When the (111) surface of Ti5Co (Cmcm) (no spin) is calculated with DFT-r2SCAN, the E_surf is 2.09 J m-2. We ran DFT-r2SCAN on Ba2Cu3NdO6 (P4/mmm) and found that its bulk modulus K is 103 GPa. We ran r2SCAN+rVV10 on La2SeSn(001) (I4_1/amd) and found that its work function is 3.47 eV. When FeAl2Si2 (C2/m) is calculated with DFT-r2SCAN, the shear modulus is 63 GPa.